Compound, Symmetry, System, Functional, Result
MoW₂NbS₈, No. 1, "Bi replacing W (BiW) (site 1 of 2), 1 in 6", GFN1-xTB (tight binding), DOS near EF (about ±0.4 eV) 0.287 states/eV per atom
GaPtV₆, No. 200, "neutral Ga vacancy (Vac_Ga), 32-atom cell", MS-PBEl, DOS near EF (about ±0.4 eV) 1.146 states/eV per atom
NbTaSr₂O₆, No. 225, -, WC, DOS near EF (about ±0.4 eV) 0.255 states/eV per atom
BiNi, No. 63, "Fe replacing Ni (FeNi), 1 in 12", DFT (PBEsol), DOS near EF (about ±0.4 eV) 0.698 states/eV per atom; spin polarization near the Fermi level -12.65 %; net magnetic moment of the simulation cell (spin only) 2.533 μB; maximum local spin moment 2.301 μB
CoPtNiSi6, P3m1, "neutral Pt vacancy, 36-atom cell", HSE06 hybrid DFT, DOS near EF (about ±0.4 eV) 0.176 states/eV per atom
CoNi2Sb, P4/mmm, "Pb substituting for Sb, 1 in 8", HSE06 hybrid DFT, DOS near EF (about ±0.4 eV) 0.513 states/eV per atom
Mg₁₂B₂₃C, No. 12, close pair, r2SCAN meta-GGA, DOS near EF (about ±0.4 eV) 0.200 states/eV per atom; pair binding energy (negative = bound) 0.562 eV
SrBa, No. 194, "neutral Sr-on-Ba antisite (SrBa), 36-atom cell", r2SCAN meta-GGA, DOS near EF (about ±0.4 eV) 1.484 states/eV per atom
ZnAg₂F₅, No. 9, -, GAM, DOS near EF (about ±0.4 eV) 0.441 states/eV per atom
cubic NbC, -, "S replacing C (SC), 1 in 27", r²SCAN+D3(BJ)-ATM, DOS near EF (about ±0.4 eV) 0.358 states/eV per atom
Zr2ZnN, R-3m, -, HSE06 hybrid DFT, DOS near EF (about ±0.4 eV) 0.351 states/eV per atom
HfZr2B6, P-31m, "neutral Zr vacancy, 27-atom cell", r²SCAN+SOC, DOS near EF (about ±0.4 eV) 0.174 states/eV per atom
Al₄W, No. 8, "Ge replacing Al (GeAl) (site 2 of 7), 1 in 24", r²SCAN+SOC, DOS near EF (about ±0.4 eV) 0.251 states/eV per atom
CaPd2Ag4, I4/mmm, "neutral Ag vacancy, 28-atom cell", DFT (PBEsol), DOS near EF (about ±0.4 eV) 0.354 states/eV per atom
PtLaAs, No. 194, -, vdW-DF-cx, DOS near EF (about ±0.4 eV) 0.351 states/eV per atom
monoclinic BaBiO3, C2/m, "As substituting for Bi (site 1 of 2), 12.5% As", DFT (PBEsol), DOS near EF (about ±0.4 eV) 0.046 states/eV per atom